{"compound": "Al2O3(0001) (α phase, bare surface)", "system": "reaction Al* + 3 HCl(g) + TMEDA(g) → Al vacancy holding 3 H + AlCl3(TMEDA)(g) (TMEDA = tetramethylethylenediamine) at a top Al atom (originally bonded to 3 O), surface area of 1.37 nm² per cell", "method": "HSE06-D3(BJ)//r2SCAN+rVV10", "remark": "not checked against measurements", "energy of the overall reaction per atom removed [eV]": -3.05}
{"compound": "a-AlF3", "system": "reaction Al* + 3 F* + 2 PMe3(g) → Al vacancy + AlF3(PMe3)2(g) at a top Al atom (originally bonded to 5 F), surface area of 1.39 nm² per cell", "method": "rev-vdW-DF2//r2SCAN+rVV10", "remark": "not checked against measurements; one site of one small amorphous model", "energy of the overall reaction per atom removed [eV]": 1.62}
{"compound": "amorphous HfO2 (6.7 F nm⁻²)", "system": "reaction Hf* + 4 F* + 4 Hhfac(g) → Hf vacancy + Hf(hfac)4(g) + 4 HF(g) at a top Hf atom (originally bonded to 5 F and 1 O), surface area of 1.19 nm² per cell", "method": "ωB97M-V//r2SCAN+rVV10", "remark": "r2SCAN+rVV10 missed its lab check on which materials etch; one patch of a glass that a learned potential made; the surface is metastable, as it has a lower form", "energy of the overall reaction per atom removed [eV]": 3.51}
{"compound": "β-ZrF4(100) decorated with a single ZrF4 unit", "system": "reaction Zr* + 4 F* + Si(CH3)3(OCH3)(g) → ZrF3(OCH3)(g) + SiF(CH3)3(g) at the added Zr atom (originally bonded to 6 F), surface area of 1.54 nm² per cell", "method": "r2SCAN+rVV10", "remark": "this method missed its lab check on which materials etch", "energy of the overall reaction per atom removed [eV]": 1.87}
{"compound": "HfF4(100)", "system": "reaction Hf* + 4 F* + 2 pyridine(g) → Hf vacancy + HfF4(py)2(g) (py = pyridine) at a top Hf atom (originally bonded to 6 F), 1.52 nm² cell", "method": "ωB97M-V//r2SCAN+rVV10", "remark": "not checked against measurements", "energy of the overall reaction per atom removed [eV]": 1.40}
{"compound": "a-GaF3", "system": "reaction Ga* + 3 F* + 3 CH4(g) → Ga vacancy + Ga(CH3)3(g) + 3 HF(g) at a top Ga atom (originally bonded to 5 F), surface area of 1.39 nm² per cell", "method": "ωB97M-V//r2SCAN+rVV10", "remark": "r2SCAN+rVV10 missed its lab check on which materials etch; one site of one small amorphous model", "energy of the overall reaction per atom removed [eV]": 5.79}
{"compound": "NiCl2 surface with (10-14) orientation", "system": "reaction Ni* + 2 Cl* + Htfac(g) → Ni vacancy + NiCl(tfac)(g) + HCl(g) (tfac = trifluoroacetylacetonate) at a top Ni atom (originally bonded to 5 Cl), surface area of 1.44 nm² per cell", "method": "rev-vdW-DF2//r2SCAN+rVV10", "remark": "r2SCAN+rVV10 missed its lab check on which materials etch", "energy of the overall reaction per atom removed [eV]": 2.67}